Simulation summary

r2SCAN meta-GGA run on Cs2NaP3O9(3-1-21) slab in R3 (remark: perhaps lowered by a distortion) finished: surface energy σ = 0.3 J/m²
r2SCAN meta-GGA run on GaGe2Si4As in Pmm2 finished: atomic volume = 21 Å³/atom
r2SCAN meta-GGA run on PrMo2Si2C in P4/mmm, (001) surface, another cut finished: vacuum work function = 2.8 eV
Boltzmann equation in PET-MAD, on a structure that the potential relaxed and DFT didn't run on Be2SiO4 in R-3, temperature: 300, grain: 20 finished: orientationally averaged κph at room temperature from the BTE with MLIP force constants = 59.87 W m-1 K-1, highest principal lattice thermal conductivity at room temperature from the Peierls–Boltzmann equation with a machine-learned force field = 81.11 W m-1 K-1, lowest directional lattice thermal conductivity at room temperature from the Boltzmann transport equation with a machine-learning interatomic potential = 49.25 W m-1 K-1, ratio of largest to smallest principal lattice thermal conductivity at room temperature from the phonon Boltzmann equation with a machine-learnt potential = 1.65, MLIP-BTE average κ_lat at room temperature with no isotope scattering = 60.39 W m-1 K-1, phonon ⟨Γ/ω⟩ at room temperature (MLIP, BTE) = 0.30 %
r2SCAN meta-GGA run on Tb2InGe2 in P4/mbm, (221) surface finished: surface energy σ = 1.0 J/m²
r2SCAN meta-GGA run on LaYZnGaGeAsO2 in R3m finished: ΔHf = -1.9 eV atom⁻¹
r2SCAN meta-GGA run on Y2NF3 in P-4m2 finished: magnetization M = 0.0 Bohr magnetons per atom
r2SCAN meta-GGA run on La9Al5S21(02-21) slab in R3 finished: surface energy σ = 0.8 J/m²